Computed values

| compound | space group | case | method | remark | ΔE_B(Al 2p) relative to the perfect crystal (initial state, mean of 2 atoms 2.6 Å from the defect centre) [eV] |
|---|---|---|---|---|---|
| rhombohedral LaAlO3 | R-3c | Sr on La's site next to a vacancy of O, charge +1 | DFT (r2SCAN) | such values missed their lab check, which had only other elements | 0.19 |